Calculated properties

Calculations on N on the O site neighboring a vacancy on the O sublattice (N_O–V_O) in o-HfO2 (Pca2_1, orthorhombic) (charge 0, spin 1/2, on the O site with 3 Hf at a mean 2.10 Å and the O site with 4 Hf at a mean 2.18 Å, about C1 symmetry, nucleus: Hf with 6 O at 2.10 to 2.21 Å, with the most spin) with r2SCAN on HSE06 geometries (remark: hardly checked against measurements for such a metal; the electron may be partly the host's own; the orbital term is left out, and may be large; the isotropic part lacks core polarization) yield an isotropic ¹⁷⁷Hf hyperfine coupling a of 243 MHz and an axial ¹⁷⁷Hf hyperfine coupling b (A∥ = a + 2b) of 14.4 MHz.